Calculated properties

compound, space group, case, method, remark, residual resistivity [μΩ cm], residual resistivity per defect concentration [μΩ cm per % of sites]
W, Im-3m, "randomly placed Ga atoms on W sites, 12.0 per 100 lattice sites, atoms at rest, averaged over directions", PBEsol + Kubo-Greenwood, "spin-orbit coupling, which is left out, would probably raise it", 119, 9.9
ruthenium monoaluminide, No. 221, "random distribution of Sn on the Al sublattice, c = 25.0/100 per lattice site, or 50% relative to Al sites only, static ions, directional average", PBEsol + Kubo-Greenwood, the extrapolation to zero broadening is over 20% unsure, 4.8, 0.19
Ru, P63/mmc, "randomly placed F atoms on Ru sites, 3.1 per 100 lattice sites, atoms at rest, averaged over directions", LDA + Kubo-Greenwood on PBEsol geometries, many defects may have changed form on relaxing, 24.6, 7.9
nickel disilicide, No. 225, "random distribution of W on the Ni sublattice, c = 12.1/100 per lattice site, or 36% relative to Ni sites only, static ions, directional average", LDA + Kubo-Greenwood on PBEsol geometries, "many defects may have changed form on relaxing; a cell changed shape, which a film might not allow; not fully relaxed", 211, 17